- KPt2Pb2 [C2/m]: r2SCAN Pt 5d partial density of states at the Fermi level per eV per Pt atom 0.38, Pb 6s partial density of states at the Fermi level per eV per Pb atom 0.073, Pb 6p partial density of states at the Fermi level per eV per Pb atom 0.66
- Sc₃Au [Pnma]: r2SCAN Sc 3d partial density of states at the Fermi level per eV per Sc atom 0.25, Au 5d partial density of states at the Fermi level per eV per Au atom 0.027
- Pd₃AgZn₁₂ [P4/mmm]: r2SCAN Pd 4d partial density of states at the Fermi level per eV per Pd atom 0.16, Ag 4d partial density of states at the Fermi level per eV per Ag atom 0.034, Zn 3d partial density of states at the Fermi level per eV per Zn atom 0.006
- Co₂Ta₉S₆ [P6̄2m]: r2SCAN Co 3d partial density of states at the Fermi level per eV per Co atom 0.57, Ta 5d partial density of states at the Fermi level per eV per Ta atom 0.49, S 3p partial density of states at the Fermi level per eV per S atom 0.064
- Zr₄FeAl [P4/mcc]: r2SCAN Zr 4d partial density of states at the Fermi level per eV per Zr atom 1.02, Fe 3d partial density of states at the Fermi level per eV per Fe atom 0.62, Al 3p partial density of states at the Fermi level per eV per Al atom 0.42
- SrYAg2 [P4/mmm]: r2SCAN Sr 4d partial density of states at the Fermi level per eV per Sr atom 1.03, Y 4d partial density of states at the Fermi level per eV per Y atom 1.18, Ag 4d partial density of states at the Fermi level per eV per Ag atom 0.063
- Zn5GaAl6 [C2/m]: r2SCAN Zn 3d partial density of states at the Fermi level per eV per Zn atom 0.013, Ga 4s partial density of states at the Fermi level per eV per Ga atom 0.11, Ga 4p partial density of states at the Fermi level per eV per Ga atom 0.36, Al 3p partial density of states at the Fermi level per eV per Al atom 0.24
- Th₄Si₃S [I4/mmm]: r2SCAN Th 6d partial density of states at the Fermi level per eV per Th atom 0.37, Th 5f partial density of states at the Fermi level per eV per Th atom 0.24, Si 3p partial density of states at the Fermi level per eV per Si atom 0.21, S 3p partial density of states at the Fermi level per eV per S atom 0.031
- Sc₃RhAl₃Si₂ [P6̄2m]: r2SCAN Sc 3d partial density of states at the Fermi level per eV per Sc atom 0.53, Rh 4d partial density of states at the Fermi level per eV per Rh atom 0.29, Al 3p partial density of states at the Fermi level per eV per Al atom 0.16, Si 3p partial density of states at the Fermi level per eV per Si atom 0.071
- La₂Pd₆Cu [C2/m]: r2SCAN La 5d partial density of states at the Fermi level per eV per La atom 0.30, La 4f partial density of states at the Fermi level per eV per La atom 0.034, Pd 4d partial density of states at the Fermi level per eV per Pd atom 0.13, Cu 3d partial density of states at the Fermi level per eV per Cu atom 0.15
- La2PdPtSn4 [Amm2]: r2SCAN La 5d partial density of states at the Fermi level per eV per La atom 0.58, La 4f partial density of states at the Fermi level per eV per La atom 0.10, Pd 4d partial density of states at the Fermi level per eV per Pd atom 0.25, Pt 5d partial density of states at the Fermi level per eV per Pt atom 0.21, Sn 5s partial density of states at the Fermi level per eV per Sn atom 0.057, Sn 5p partial density of states at the Fermi level per eV per Sn atom 0.27
- RbMnNpS₄ [P2₁/m]: r2SCAN+rVV10 Mn 3d partial density of states at the Fermi level per eV per Mn atom 0.14, Np 6d partial density of states at the Fermi level per eV per Np atom 0.035, Np 5f partial density of states at the Fermi level per eV per Np atom 0.35, S 3p partial density of states at the Fermi level per eV per S atom 0.091
- In3Se [Imm2]: r2SCAN+rVV10 In 5s partial density of states at the Fermi level per eV per In atom 0.11, In 5p partial density of states at the Fermi level per eV per In atom 0.23, Se 4p partial density of states at the Fermi level per eV per Se atom 0.21
- MnZr₄S₈ [F4̄3m]: r2SCAN Mn 3d partial density of states at the Fermi level per eV per Mn atom 0.16, Zr 4d partial density of states at the Fermi level per eV per Zr atom 1.29, S 3p partial density of states at the Fermi level per eV per S atom 0.12
- Ba₂PtBi₅ [I4mm]: r2SCAN+rVV10 Ba 5d partial density of states at the Fermi level per eV per Ba atom 0.25, Pt 5d partial density of states at the Fermi level per eV per Pt atom 0.18, Bi 6s partial density of states at the Fermi level per eV per Bi atom 0.028, Bi 6p partial density of states at the Fermi level per eV per Bi atom 0.41
- CaSc₄Te₆ [Cmcm]: r2SCAN+rVV10 Ca 3d partial density of states at the Fermi level per eV per Ca atom 0.076, Sc 3d partial density of states at the Fermi level per eV per Sc atom 1.05, Te 5s partial density of states at the Fermi level per eV per Te atom 0.004, Te 5p partial density of states at the Fermi level per eV per Te atom 0.064